When a tetragonal RuO2 (110)/tetragonal Cu2CdGeTe4 (001) junction is calculated with r2SCAN+rVV10, the minimum interfacial distance is 1.90 Å and the dipole-induced potential shift at the interface is 1.04 eV.